Calculated properties

gamma-TiCu (P4/nmm), (110) surface, 4.4 Å film
functional: PBE
E$_{surf}$: 1.76 J/m2

rutile GeO2 (P42/mnm), (100) surface, 8.9 Å film
functional: PBEsol+D3(BJ)
valence band maximum below the vacuum level: 8.22 eV

zincblende HgTe, (110) face, d$_{slab}$ = 11.8 Å
functional: r2SCAN
electron affinity (EA): 4.56 eV
observed: HgTe (F-43m): electron affinity = 5.5 eV

monoclinic ordered Sn$_{0.1}$Ge$_{0.9}$ (Cm, monoclinic), v$_\text{Ge}^{0}$ defect (site 7 of 9), 30-atom cell, Sn-rich growth conditions
functional: PBEsol
remark: doubtful
energy of formation: 1.66 eV